formula  symmetry  system  theory  remark  isotropic HFC of ⁸⁷Sr [MHz]  dipolar hyperfine coupling constant T of ⁸⁷Sr (A∥ = a_iso + 2T) [MHz]
monoclinic HfO2  P21/c  Sn on Hf's site next to Sr on Hf's site, charge -1, spin 1/2, about C1 symmetry, nucleus: Sr with 7 O at 2.27 to 2.52 Å, part of the defect, 4.45 Å from the atom with the most spin  hybrid DFT (HSE06)  this charge is never the stable one; the isotropic part lacks core polarization  -11.7  -3.47
monoclinic zirconium dioxide  P2₁/c, monoclinic  Si_Zr-Sr_Zr pair, charge -1, spin 1/2, about C1 symmetry, nucleus: Sr with 8 O at 2.27 to 3.05 Å, part of the defect, 4.59 Å from the atom with the most spin  PBEsol on HSE06 geometries  this charge is never the stable one; the isotropic part lacks core polarization  -2.62  -1.61